First-principles data

[r2SCAN] Pd3B (Imm2): imaginary part of the interband dielectric function at 0.5 eV = 42, imaginary part of the interband dielectric function at 0.75 eV = 46, imaginary part of the interband dielectric function at 1 eV = 43, imaginary part of the interband dielectric function at 1.25 eV = 29, imaginary part of the interband dielectric function at 1.5 eV = 26, imaginary part of the interband dielectric function at 2 eV = 17
[r2SCAN] Sc2NTe (R-3m): imaginary part of the interband dielectric function at 3 eV = 9.5, imaginary part of the interband dielectric function at 5 eV = 8.6
[r2SCAN] La2NiGeN (P21/m): imaginary part of the interband dielectric function at 0.5 eV = 32, imaginary part of the interband dielectric function at 0.75 eV = 32, imaginary part of the interband dielectric function at 1 eV = 16, imaginary part of the interband dielectric function at 1.25 eV = 12, imaginary part of the interband dielectric function at 1.5 eV = 11, imaginary part of the interband dielectric function at 2 eV = 11
[r2SCAN] ZrNiCuGa (F-43m): imaginary part of the interband dielectric function at 3 eV = 18, imaginary part of the interband dielectric function at 5 eV = 14
[r2SCAN] Ni2PtAl (I-4m2): imaginary part of the interband dielectric function at 3 eV = 11, imaginary part of the interband dielectric function at 5 eV = 6.0
[r2SCAN] MoFe4Ni (F-43m): imaginary part of the interband dielectric function at 0.5 eV = 56, imaginary part of the interband dielectric function at 0.75 eV = 85, imaginary part of the interband dielectric function at 1 eV = 60, imaginary part of the interband dielectric function at 1.25 eV = 48, imaginary part of the interband dielectric function at 1.5 eV = 37, imaginary part of the interband dielectric function at 2 eV = 27
[r2SCAN] NdRu3B2 (P6/mmm): imaginary part of the interband dielectric function at 0.5 eV = 55, imaginary part of the interband dielectric function at 0.75 eV = 58, imaginary part of the interband dielectric function at 1 eV = 56, imaginary part of the interband dielectric function at 1.25 eV = 39, imaginary part of the interband dielectric function at 1.5 eV = 19, imaginary part of the interband dielectric function at 2 eV = 14
[r2SCAN] MnRu2Ir5 (I4/mmm): imaginary part of the interband dielectric function at 0.5 eV = 214, imaginary part of the interband dielectric function at 0.75 eV = 135, imaginary part of the interband dielectric function at 1 eV = 93, imaginary part of the interband dielectric function at 1.25 eV = 65, imaginary part of the interband dielectric function at 1.5 eV = 51, imaginary part of the interband dielectric function at 2 eV = 42